Computed values

r²SCAN+rVV10 on rev-vdW-DF2 geometries predicts that an ordered monolayer of the phosphonic acid C11H23O3P (R-PO(OH)2 → RPO3H* + ½ H2, R = undec-10-enyl) on pristine (111) facet of Ir (coverage 3.93 molecules nm⁻², 1 per surface cell) (remark: not checked against measurements) has a work function of the surface without the monolayer of 5.63 eV.
optB88-vdW on rev-vdW-DF2 geometries gives an ordered monolayer of the thiol C12H26S (R-SH → RS* + ½ H2, R = dodecyl) on pristine (110) facet of Cu (coverage 3.72 molecules nm⁻², 1 per surface cell) (remark: not checked against measurements; noisy by about 0.05 eV) a work function of the surface without the monolayer of 4.77 eV.
optB88-vdW on rev-vdW-DF2 geometries predicts that an ordered monolayer of the carboxylic acid C11H5F17O2 (R-COOH → RCOO* + ½ H2, R = 1H,1H,2H,2H-perfluorodecyl) on pristine (111) facet of Al (coverage 2.42 molecules nm⁻², 1 per surface cell) (remark: not checked against measurements; noisy by about 0.05 eV) has a work function of the surface without the monolayer of 4.21 eV.